DFT-r2SCAN run on ZnSnAsSb (I212121), Al substituting for Sn, 1 in 8 finished: substitutional energy = -0.37 eV
r2SCAN+rVV10 run on Ca4Fe4P4C3N (I4mm) finished: formation energy from the elements = -0.50 eV per atom
vdW-DF-cx run on TiPd4 (I4/m, tetragonal), (110) face, 13.1 Å film (remark: doubtful: it includes the strain energy of another functional's geometry) finished: surface energy γ = 2.16 J/m^2
DFT (LDA) run on Hf2S3Se (Pm), sheet, 4 layers finished: calculated Eg (direct) = 0.826 eV
GAM run on Pb3S2Se (C2/c, monoclinic), (010) face, 12.7 Å film finished: valence band maximum below the vacuum level = 4.50 eV
r2SCAN-L run on Au3Ga2Al, (001) film, about 10 Å thick ({001} on the underlying tetragonal axes), with Pt for the outermost Au finished: electron work function = 4.52 eV
DFT-r2SCAN run on Au2CuIn (I-4m2, tetragonal), lead on the indium site, 1 in 9 finished: cell parameter a = 4.050 angstrom, length of lattice vector c = 8.340 angstrom, average distance from the dopant site to its 12 nearest neighbors = 2.965 angstrom, relative change in mean atomic volume = 1.109 %
r2SCAN+D3(BJ) run on Ga2PbBr6 (R3) finished: C33 = 18.84 GPa, C44 = 3.68 GPa, Poisson's ratio (Voigt–Reuss–Hill average) = 0.282
HSE06+D3(BJ) run on ordered PtS0.2Se1.8 (P3m1, trigonal), neutral vacant selenium site (site 9 of 9), 60-atom cell finished: mean density of states in a window of roughly ±0.4 eV centred on EF = 0.148 states/eV per atom
DFT-PBEsol run on CeCo3B2 (P6/mmm), neutral Co vacancy, 36-atom cell finished: average nearest-neighbor outward relaxation at the defect site = 0.019 angstrom, largest host-atom relaxation distance = 0.094 angstrom
MACE-MPA-0 (machine-learned potential) run on Ti2CoNi3Al10 (Amm2, orthorhombic) finished: volume = 13.8 Å3/atom
DFT-PBEsol run on CaYCuTe3 (P21/m, monoclinic) finished: Debye temperature from elastic wave velocities = 188.0 K
LDA+U run on AgCu2PS4 (I-42m, tetragonal), manganese on the copper site, 1 in 8 finished: net magnetic moment of the simulation cell (spin only) = 4.073 μB, highest spin magnetic moment among all atomic sites = 4.028 μB
HSE12+SOC run on NaLiZnSe2 (C2/m, monoclinic) finished: calculated energy band gap = 2.98 eV
DFT-HSE06 run on HfPt2Pb (P4/mmm, tetragonal) (remark: doubtful: the cell and its end members may not have kept one structure) finished: ΔE_mix vs. Pm-3m Hf3Pb and Pm-3m Pt3Pb = -343.0 meV atom⁻¹
DFT-r2SCAN run on Fe13Ga3 (Amm2, orthorhombic), germanium on the gallium site (next to 12 Fe and 2 Ga), 1 in 6 finished: substitutional energy = 0.20 eV